DFT (PBEsol) gives a (110) slab of Sc₄HfRu (space group P4/mmm, no. 123) (thickness t = 6.8 Å) an electron work function of 3.6 eV.

DFT (PBEsol) predicts that a (11-20) slab of Mn₄ZnGaC₂ (space group P-6m2, no. 187) (thickness t = 7.1 Å) has an electron work function of 4.3 eV.

hybrid DFT (HSE06) gives the (11-20) surface of Ti2Co2NiSi4 (space group P-3m1) (3.8 Å film) an electron work function of 4.1 eV.

r2SCAN+D3(BJ) gives the (110) surface of RuRhAlSi (space group F-43m) (10.4 Å film) an electron work function of 4.9 eV.